Computed values

Formula & System & Functional & Remark & N Bader charge [e] & Estimated partial volume per N atom [Å^3] & Maximum host-atom displacement d$_{max}$ (found for tantalum) [Å] \\
\hline
an extra N atom in amorphous Ru50Ta50 & in one cell, at the most stable site, with nearby atoms Ta 2.06, Ta 2.07, Ta 2.10, Ta 2.16, Ta 2.19 Å away & r²SCAN & a most stable site has a host atom moved to another place, and a lower one may have been missed; a learned potential made the glass & -1.69 & 4.7 & 2.78 \\